Computed values

formula; space group; case; theory; computed band gap [eV]; observed
zinc-blende GaAs; #216; at 1.5 GPa; GW (G₀W₀@PBE); 1.17; GaAs (zincblende, F-43m) at ambient pressure: band gap 1.4 eV
MgZnO2; P4/mmm; +2.4% biaxial strain in the (001) plane; PW91; 1.25; Mg0.5Zn0.5O (alloy): band gap 4.5 eV (film, metastable solid solution)